1. amorphous Ga-Zn oxide (Ga:Zn = 1:1), Ga atom (bonded to 4 O; 3.06 Å from the defect) at interstitial H (charge -1; as H on metal; nearest metals Zn at 1.6 Å, Zn at 1.8 Å, Ga at 3.1 Å, Ga at 3.1 Å and Zn at 3.3 Å): r²SCAN (remark: not checked against measurements; a learned potential made the glass; usually not the lowest form at this charge; without the cell's charged background, about 0.2 eV higher per unit of positive charge; with the core hole its sign may differ) initial-state Ga 1s core-level binding energy shift relative to the Ga average in the defect-free film -0.45 eV, initial-state contribution to the Ga 1s binding energy shift, referenced to the same atom with no defect present 0.05 eV